Calculated properties

* ordered Sc0.8In0.2N (space group I4/m): PET-OMAD-S (machine-learned potential) formation energy -1.62 eV/atom
* PdNi2Sn4 (space group R-3m), under an applied pressure of 12 GPa: BLYP calculated band gap 0.00 eV
* Sc4SnO8 (space group C2/m): r2SCAN lowest zone-centre optic mode frequency (negative when imaginary) 105.5 cm^-1, one-third of the trace of the high-frequency dielectric tensor 3.809, polarization-averaged long-wavelength refractive index 1.952
* Mn2RhGe (space group P4/mmm): r2SCAN (remark: without LO-TO splitting) ω_max(Γ) 268 cm^-1
* Tl2ZrF6 (space group P-3m1), under biaxial strain of +2% in the (0001) plane: r2SCAN volume 17.7 Å3/atom
* Ti3SSe5 (space group P3m1): rVV10 average DOS within approximately ±0.2 eV of the Fermi level 0.324 states/eV per atom, G_VRH 23.09 GPa, Young's modulus (Voigt–Reuss–Hill average) 57.79 GPa, elastic stiffness constant C11 108.5 GPa, elastic stiffness constant C12 26.91 GPa, elastic stiffness constant C13 17.37 GPa
* Mn (space group R-3m), under biaxial strain of +1% in the (0001) plane: MS-B86bl average DOS within approximately ±0.2 eV of the Fermi level 1.322 states/eV per atom, Fermi velocity averaged over the Fermi surface 2.877 10⁵ m/s, strain-induced change in total energy 2.769 meV per atom, ⟨σ∥⟩ (tension positive) 5.307 GPa
* NiZn3 (space group I4/mmm): PBEsol basal-plane resistivity due to electron-phonon scattering at 300 K 7.509 μΩ cm, e-ph resistivity at 300 K (I ∥ c) 12.09 μΩ cm, electron-phonon coupling parameter 0.288, mean free path of electrons at 300 K 12.78 nm
* zinc-blende SiGe (space group F-43m): CAM-B3LYP calculated band gap 3.76 eV [measured: Si0.5Ge0.5 (alloy, amorphous): optical gap = 1.45 eV (film, hydrogenated a-Si,Ge:H, about 50 at.% Ge, glow discharge, Tauc plot)]
* BiSbO3 (space group Pna21): r2SCAN one-third of the trace of the high-frequency dielectric tensor 4.938, polarization-averaged long-wavelength refractive index 2.222
* KInH2 (space group Cmcm): r2SCAN calculated band gap 1.35 eV
* ordered Si0.5Sn0.5 (space group P6_3mc), under biaxial strain of +1% in the (0001) plane: HSE06 strain perpendicular to the (0001) plane -0.398 %
* ordered Sc0.5In0.5N (space group P-4m2), under uniaxial strain of -0.75% in the [001] direction: r2SCAN mean ε_trans 0.303 %
* MgScPt (space group I4mm): PET-OMat-S (machine-learned potential) G_VRH 35.28 GPa, Young's modulus (Voigt–Reuss–Hill average) 91.94 GPa, elastic stiffness constant C11 125.8 GPa, elastic stiffness constant C12 85.60 GPa, elastic stiffness constant C13 59.36 GPa, elastic stiffness constant C33 79.36 GPa
* GePb2Si2C4Sn (space group P1), under uniaxial strain of +1% in the [001] direction, other dimensions fixed: PET-MAD-S 1.6 (machine-learned potential) lowest zone-centre optic mode frequency (negative when imaginary) 84.80 cm^-1
* Ba3Sr3S2Se4 (space group Cm): PBEsol (remark: doubtful) electron effective mass 0.40 m0
* Y4ZrTiZn6 (space group C2/m): HSE06 average DOS within approximately ±0.4 eV of the Fermi level 0.519 states/eV per atom, spin polarization near EF 0.06 %, maximum site-projected spin moment 1.677 μ_B
* ScIn2AlO6 (space group C2/m): MACE-MPA-0 (machine-learned potential) formation energy -2.47 eV/atom
* Al4P2AsSb (space group R3m): r2SCAN electron effective mass 0.33 m0
* laitakarite (Bi4Se3): SevenNet-0+D3(BJ) (machine-learned potential) (remark: without LO-TO splitting) ω_max(Γ) 153 cm^-1
* La2FeAlO6 (space group I4/m), under biaxial strain of +1.5% in the (001) plane: HSE06 (remark: not the ground state; doubtful: two programs disagree under PBEsol) maximum site-projected spin moment 4.137 μ_B, strain-induced change in total energy 4.973 meV per atom
* AcLaTl2Se2S2 (space group P2/m): PBEsol longitudinal wave speed cL in a polycrystal 3.179 km/s, transverse elastic wave velocity in the polycrystal 1.747 km/s, Debye temperature derived from elastic moduli 185.5 K
* NaLiZnGeSe4 (space group Pc): PET-MAD-S 1.6 (machine-learned potential) formation energy -0.88 eV/atom
* Rh2Co3Ni (space group C2/m): PBEsol+SOC calculated band gap 0.00 eV